compound; symmetry; case; method; total EPC strength λ; mean free path le of conduction electrons at 300 K [nm]
W2IrRh; Pmm2; -; r2SCAN; 0.527; 6.689
AgCu2Al; Ama2; -; r2SCAN; 0.328; 16.01
Sc2ZrMg; Pmm2; -; r2SCAN; 0.765; 1.519
TaNiCuZn; F-43m; -; r2SCAN; 0.299; 5.999
TiMoSi4; F222; -; PBEsol; 0.263; 9.375
Mo7Ge; Pm-3; -; r2SCAN; 0.741; 2.626
WMoCo2; Cmmm; -; r2SCAN; 0.270; 12.25
CoNiGeSi; Pmc21; on the lattice of PdNiGeSi; PBEsol; 0.390; 3.341